Simulation summary

Calculations on Zr2GaP (R-3m) with BLYP yield an electronic density of states near the Fermi level (within about 0.2 eV) of 0.330 states/eV per atom and a ⟨vF⟩ of 3.376 10⁵ m/s.